{"formula": "ZrS2I2", "case": "Cl_I center in a sheet, 1/12 substitution", "xc": "r²SCAN", "IP [eV]": 6.37}
{"formula": "Sr2P", "sg": "No. 166", "case": "(11-20) surface plane, d_slab = 8.8 Å", "xc": "HSE06", "IP [eV]": 2.52}
{"formula": "TeAsCl", "case": "2D sheet", "xc": "r²SCAN", "remark": "doubtful", "IP [eV]": 7.13}
{"formula": "lithium bromide", "case": "slab cut parallel to the (11-20) plane, about 8 Å thick, with chlorine in place of the outermost bromine", "xc": "PBEsol", "IP [eV]": 7.23}
{"formula": "Ca2NbN3", "sg": "No. 15", "case": "(110) surface plane, d_slab = 10.8 Å", "xc": "TPSS", "IP [eV]": 2.33}
{"formula": "InAlS2", "sg": "C2", "case": "(100) surface, 20.0 Å film", "xc": "WC", "IP [eV]": 4.65}
{"formula": "Mo2S2SeTe", "sg": "Cm", "case": "sheet, 2 layers", "xc": "r2SCAN+D3(BJ)", "remark": "doubtful", "IP [eV]": 5.75}
{"formula": "SrMg2CrN4", "sg": "No. 31", "case": "(010) surface plane, d_slab = 11.2 Å", "xc": "PBEsol", "IP [eV]": 4.13}
{"formula": "Sc2Zn2O5", "sg": "P-3m1", "case": "(10-10) surface, 8.3 Å film", "xc": "PBEsol", "IP [eV]": 5.87}
{"formula": "Cs2CuAuCl6", "sg": "I4/mmm", "case": "(100) surface, 10.7 Å film", "xc": "HSE06", "IP [eV]": 6.51}
{"formula": "Li2TiN2", "sg": "No. 164", "case": "(11-20) surface plane, d_slab = 4.6 Å", "xc": "PBEsol", "IP [eV]": 3.76}
{"formula": "B3 aluminum arsenide", "case": "(110) surface plane, d_slab = 12.1 Å", "xc": "PBEsol+SOC", "IP [eV]": 5.31, "experiment": "AlAs (F-43m): ionisation energy 6 eV"}